First-principles data

We ran rev-vdW-DF2 on r2SCAN+rVV10 geometries on one O2 molecule on free-standing pristine monolayer 1H-MoS2 (remark: r2SCAN+rVV10 missed its lab check on the few such cases measured; the gas may also react with the sheet) and found that its physisorption energy (negative if bound) is -0.096 eV. We ran PBE0-D3(BJ) on the gas-phase reaction SiH2(NMe2)2 + HF → SiH2F(NMe2) + HNMe2 and found that its imaginary frequency of the transition state (absolute value) is 458 1/cm, its r‡(F···H), breaking is 1.256 Å, its r‡(Si···N), breaking is 1.857 Å, its d$_{TS}$(N-H), forming bond is 1.169 Å and its d$_{TS}$(Si-F), forming bond is 2.278 Å. When ZrO$_{2}$ with the monoclinic P21/c structure, Mg acceptors on 6.25% of the cation sublattice, O-site vacancies (3.12%) providing charge compensation (σ = 0, single SQS configuration, Zr$_{30}$Mg$_{2}$O$_{62}$) is calculated with DFT-r2SCAN, the average low-frequency dielectric constant at constant strain is 19.2, the smallest principal value of ε$_{r}$^S (static) is 16.6, the intermediate principal clamped static permittivity ε^S is 20.0 and the largest principal static relative permittivity ε^S is 20.9. When interstitial F at the coincidence interface of Al3Sc(111) with N-terminated TiN(111) (one solute atom per 0.87 nm², matched at 1:4 surface cells, rotated by 0°, TiN strained by -3.4% and -3.4%) is calculated with DFT-r2SCAN (remark: this method missed its lab check; an idealized interface, with no sites tried inside the TiN; the fracture surfaces are metastable; the conductor would break within itself first), the solute-induced change in the work of separation per solute atom in the Rice-Wang model, solute on the Al$_{3}$Sc side after fracture (negative = embrittling) is -1.39 eV and the shift in the work of separation per unit interface area due to segregation, for cleavage leaving the solute on Al$_{3}$Sc is -0.26 J/m2. We ran r2SCAN ΔSCF on r2SCAN+rVV10 geometries on a surface Ru atom (bonded to 6 Al and 4 Ru, and to C and Mg of the adsorbate; 0.2 Å above the adsorbate-free surface's top heavy atom; one of 2 alike) beside intact adsorbed MgCp2 on clean RuAl(110) surface (1.00 nm⁻² coverage) (remark: its lab check passed, but had no case like this; partly dissociated, with a bond stretched by over 18%; at best metastable, as a reacted form is lower) and found that its Ru 3d5/2 core-level shift with respect to the substrate line is 0.14 eV, its initial-state part of BE(Ru 3d5/2) − BE(substrate Ru 3d5/2) is 0.21 eV and its Ru 3d5/2 core-level shift from the substrate line (final-state part only) is -0.07 eV. We ran ωB97M-V/SMD//B3LYP-D4 with no outer waters on [In(C$_{2}$O$_{4}$)$_{3}$]³⁻ dissolved in water (distorted octahedral, singlet, ligand bound by 6 carboxyl O; ligand, in any protonation state: oxalate) and found that its HOMO eigenvalue is -9.822 eV, its LUMO level (possibly a diffuse orbital) is 0.699 eV, its ΔE$_{solv}$ (continuum model) is -1371.1 kJ mol⁻¹ and its electric dipole moment μ (centre-of-mass origin) is 0.14 D. We ran rev-vdW-DF2//r2SCAN+rVV10 on the reaction HF(g) → HF(surface, split or whole) on rearranged form of amorphous HfO2 with F, after adsorbing 6.7 HF per nm² (1.20 nm² cell) (remark: not checked against measurements; a rebuilt layer, which a real surface needn't reach; one patch of a glass that a learned potential made) and found that its mean ΔE$_{rxn}$ from zero up to this coverage is -1.12 eV and its average reaction energy from 5.0 per nm² to this coverage is -1.04 eV. When the Σ59 (553)[1-10] symmetric tilt grain boundary in diamond-cubic Ge is calculated with DFT-HSE06 (remark: from thin grains and few k-points, so it can be tenths of an eV off; may depend on the cell's size), the calculated bandgap is 0.51 eV, the topmost occupied level with respect to the bulk VBM is -0.11 eV and the lowest unoccupied level with respect to the bulk conduction band bottom is -0.32 eV. When polar orthorhombic Pca2₁ HfO$_{2}$ with Al on an Hf site paired with a vacant O site at the 180° domain wall on (010) (tetragonal order retained and polar layers in registry across the DW, defect charge +1, sites (0, 0, 0) and (0.25, -0.25, -0.25) of the nonpolar reference cell, O site coordination 3, 1 pair/53 Å² of DW, DW propagation by intra-tetrahedral O displacement) is calculated with HSE06 on r2SCAN+rVV10 geometries (remark: not checked against measurements; uncorrected for its images' field, which can attract the wall), the energy barrier for the DW to step through the point defect, easy direction of motion is 0.073 eV, the activation energy of the single wall step that crosses the defect, taken in the harder direction is 0.074 eV, the largest overall uphill energy for the domain wall to get past the defect, easier of the two directions is 0.487 eV and the maximum cumulative energy rise as the domain wall passes the defect, harder direction is 0.670 eV. When (cyclopentadienyl)tris(dimethylamido)hafnium adsorbed on a full inhibitor layer of benzenethiol (bound by PhSH → C6H5* + S* + ½ H2; 1.9 per nm²), less one molecule per cell, on clean (0001) surface of ruthenium (lateral cell area 1.57 nm², under 10 Pa of gas) is calculated with transition-state theory on optB88-vdW//r2SCAN+rVV10 (remark: not checked against measurements; with estimated vibrations), the base-10 logarithm of the equilibrium fractional coverage of the intact adsorbate at 250 °C, without reactions is -1.3. When a Ga atom (bonded to 4 O; 3.46 Å from the defect) at interstitial H (charge -1; as H on metal; nearest metals Ga at 1.6 Å, In at 2.2 Å, Zn at 2.5 Å, In at 3.4 Å and Ga at 3.5 Å) in a-In–Ga–Zn–O with cation ratio In:Ga:Zn = 1:1:4 is calculated with DFT-r2SCAN (remark: such values missed their lab check; a learned potential made the glass; usually not the lowest form at this charge; includes a lasting rearrangement of the glass), the ⁷¹Ga C_Q is 12.9 MHz and the EFG asymmetry parameter η is 0.58. When the ligand transfer F* + SiCl(CH3)3 → Cl* + SiF(CH3)3, which hands Cl to the added Al atom (originally bonded to 5 F) on AlF$_{3}$/α-AlF$_{3}$(01$\bar{1}$2) with one AlF$_{3}$ unit added (A = 1.92 nm² per surface cell) is calculated with RPBE//r2SCAN+rVV10 (remark: not checked against measurements), the energy of adsorption before the reaction step (negative if bound) is 0.04 eV, the reaction energy from the separated reactants to the separated products is -0.04 eV, the reaction energy before product desorption, relative to the separated reactants is 0.36 eV and the desorption energy of the gaseous reaction product is -0.40 eV. When WF$_{2}$(NH$_{2}$)⁻ formation by electron attachment to gas-phase WF$_{3}$(NH$_{2}$) with loss of a neutral fluorine atom is calculated with ωB97M-V//ωB97X-D3(BJ) (remark: not checked against measurements), the thermochemical threshold at 0 K is 4.48 eV. We ran DFT-r2SCAN on Ge diffusion along the Σ7 (321)[-111] symmetric tilt grain boundary in fcc Au (remark: this method missed its lab check; may depend on the cell's width) and found that its migration activation energy E$_{m}$ of interstitial(cy) Ge parallel to [$\bar{1}$11] is 0.44 eV and its migration activation energy E$_{m}$ of interstitial(cy) Ge parallel to [1$\bar{4}$5] is 0.58 eV. We ran a mean-field microkinetic model on RPBE//rev-vdW-DF2 (worse than guessing on published processes) on thermal ALD of NiSi2 on Si-terminated NiSi2(111) from NiCp2, then Si2Cl6, then H2 (doses: 10 Pa for 2 s then 100 Pa for 10 s then 100 Pa for 10 s, with 5 s purges) (remark: this model missed its lab check; growth from the precursor alone may be false; the model has no sink for the precursor's carbon, so any that stays limits growth; saturation is unsure, as dense layers rebuild the surface; no growth of NiSi2; that may be false, as this functional puts deposition too far uphill) and found that its net number of Ni atoms deposited per unit area per cycle at 400 °C is 0.00 atoms/nm² and its net number of Si atoms deposited per unit area per cycle at 400 °C is 0.00 atoms/nm². We ran rev-vdW-DF2 on adsorbed Mo(NH$_{3}$)Cl$_{5}$ on β-phase Mo$_{2}$N(001) with a mixed Mo–N termination (remark: some starts fell apart, so it may be short-lived) and found that its total net Bader charge summed over the adsorbate atoms is -1.29 e, its ΔΦ upon adsorption (1 adsorbate per 1.08 nm²) is 0.27 eV and its largest harmonic frequency of the adsorbed species is 3455 1/cm.